Simulation summary

Crystal, System, Method, Mean Bader charge ⟨q_Cl⟩ of its bonding partners before the recoil [e], Mean Bader charge ⟨q_O⟩ of its bonding partners before the recoil [e], Mean Bader charge ⟨q_Zn⟩ of its bonding partners before the recoil [e]
"(10-10) facet of wurtzite-structure ZnO, bare before replacement of O by 2 Cl at 4.5 nm⁻²", "recoil ejection of ZnCl from the surface, outward-normal kick to the whole ZnCl group incl. shared ligands, 1 Zn-O, 2 Zn-Cl and 1 Cl-Zn bonds to the surface, Zn 1.23 Å below the highest atom, 1.34 nm² cell, 0 K", DFT (r2SCAN), -0.59, -1.26, 1.20